hexagonal Sc2Mg3Ga2B8 (P-6m2) by r²SCAN → formation energy -0.33 eV per atom
tetragonal sodium thiophosphate (P-421c) by r²SCAN+rVV10 → formation energy -1.06 eV per atom
rhombohedral K2Pd2Ge (R-3m) by r²SCAN → formation energy -0.30 eV per atom
monoclinic KTlIn2TeSe3 (C2/c) by r²SCAN+rVV10 → formation energy -0.81 eV per atom